Computed values

orthorhombic perovskite GaYO3, non-spin-polarized by r²SCAN -> mass per unit volume 6.25 g/cc, atomisation energy per atom 6.10 eV per atom
yttrium chromium silicide (Y2Cr3Si4) [Cmcm, no. 63] by r²SCAN -> mass per unit volume 4.77 g/cc, energy above the convex hull of competing phases 8 meV per atom, atomisation energy per atom 4.73 eV per atom, electronic DOS g(E_F) 0.29 per eV per atom
Fe12Si2O23H2 [C2, no. 5] by r²SCAN+U+rVV10 -> mass per unit volume 4.39 g/cc, energy above the convex hull of competing phases 34 meV per atom
NaNd2Ir3O11 [Pn-3] by r²SCAN -> mass per unit volume 8.59 g/cc, energy above the convex hull of competing phases 45 meV per atom, electronic DOS g(E_F) 0.20 per eV per atom
strontium ruthenium sulfide (SrRu2S5) [P21, no. 4] by r²SCAN -> mass per unit volume 4.82 g/cc, energy above the convex hull of competing phases 255 meV per atom, atomisation energy per atom 4.53 eV per atom
hafnium indium bismuth selenide (HfInBiSe) [Cm, no. 8], non-spin-polarized by r²SCAN+rVV10 -> mass per unit volume 9.65 g/cc, atomisation energy per atom 4.32 eV per atom, electronic DOS g(E_F) 0.18 per eV per atom
Co3Ce2P2N2 [I4/mmm, no. 139] by r²SCAN+rVV10 -> mass per unit volume 7.26 g/cc, energy above the convex hull of competing phases 192 meV per atom, atomisation energy per atom 5.47 eV per atom, electronic DOS g(E_F) 0.38 per eV per atom
Ba2Sn [Pnma] by r²SCAN -> mass per unit volume 4.90 g/cc, energy above the convex hull of competing phases -64 meV per atom, atomisation energy per atom 3.21 eV per atom
YAgTa2Te6 [P-1] by r²SCAN+rVV10 -> mass per unit volume 7.88 g/cc, energy above the convex hull of competing phases 62 meV per atom, atomisation energy per atom 4.55 eV per atom, electronic DOS g(E_F) 0.31 per eV per atom
Be4SiP4 [P-43m, no. 215] by r²SCAN -> mass per unit volume 2.37 g/cc, energy above the convex hull of competing phases 133 meV per atom, atomisation energy per atom 3.96 eV per atom, electronic DOS g(E_F) 0.04 per eV per atom
Ag5Au3Si2 [Cm] by r²SCAN -> mass per unit volume 10.92 g/cc, energy above the convex hull of competing phases 67 meV per atom, atomisation energy per atom 3.38 eV per atom, electronic DOS g(E_F) 0.09 per eV per atom
calcium tin oxide (Ca4SnO5) [P21/c, no. 14] by r²SCAN -> mass per unit volume 3.84 g/cc, energy above the convex hull of competing phases 61 meV per atom, atomisation energy per atom 5.41 eV per atom
yttrium rhodium germanide (Y3Rh2Ge) [Cmcm, no. 63] by r²SCAN -> mass per unit volume 6.91 g/cc, energy above the convex hull of competing phases 59 meV per atom, atomisation energy per atom 5.40 eV per atom, electronic DOS g(E_F) 0.54 per eV per atom
intermetallic NaSmAu5Al6 [I4mm, no. 107] by r²SCAN -> mass per unit volume 8.61 g/cc, energy above the convex hull of competing phases 34 meV per atom, electronic DOS g(E_F) 0.38 per eV per atom
Ti2SiO6 [P-1, no. 2] by r²SCAN -> mass per unit volume 3.57 g/cc, energy above the convex hull of competing phases 38 meV per atom, atomisation energy per atom 6.64 eV per atom
SrCuZnF7 [Imma] by r²SCAN -> mass per unit volume 4.25 g/cc, energy above the convex hull of competing phases 21 meV per atom, atomisation energy per atom 4.02 eV per atom
Mg4B6O13 [I-43m, no. 217] by r²SCAN -> mass per unit volume 2.94 g/cc, energy above the convex hull of competing phases 27 meV per atom, atomisation energy per atom 6.26 eV per atom
lanthanum manganese copper germanide (LaMnCuGe2) [I-4m2, no. 119] by r²SCAN -> mass per unit volume 7.06 g/cc, energy above the convex hull of competing phases 20 meV per atom, atomisation energy per atom 4.37 eV per atom, electronic DOS g(E_F) 0.39 per eV per atom
tin niobium oxide (SnNb2O7) [C2/c, no. 15] by r²SCAN+rVV10 -> mass per unit volume 5.79 g/cc, energy above the convex hull of competing phases 4 meV per atom, atomisation energy per atom 6.33 eV per atom
tantalum niobium carbide (TaNb3C4) [R-3m, no. 166] by r²SCAN -> mass per unit volume 9.39 g/cc, energy above the convex hull of competing phases 11 meV per atom, atomisation energy per atom 7.87 eV per atom, electronic DOS g(E_F) 0.34 per eV per atom
iron silicide (Fe11Si5) [Pm-3m, no. 221] by r²SCAN -> mass per unit volume 7.39 g/cc, energy above the convex hull of competing phases 64 meV per atom, atomisation energy per atom 4.83 eV per atom, electronic DOS g(E_F) 0.53 per eV per atom
zirconium cobalt nickel phosphide (ZrCoNi2P) [F-43m, no. 216] by r²SCAN+rVV10 -> mass per unit volume 8.07 g/cc, energy above the convex hull of competing phases 148 meV per atom, atomisation energy per atom 5.50 eV per atom, electronic DOS g(E_F) 0.54 per eV per atom
titanium silicide (Ti7Si) [Im-3m, no. 229] by r²SCAN -> mass per unit volume 4.52 g/cc, energy above the convex hull of competing phases 115 meV per atom, atomisation energy per atom 4.84 eV per atom, electronic DOS g(E_F) 0.80 per eV per atom
zinc cobalt manganese oxide (Zn2CoMnO4) [Pc, no. 7] by r²SCAN+U -> mass per unit volume 5.24 g/cc, energy above the convex hull of competing phases 14 meV per atom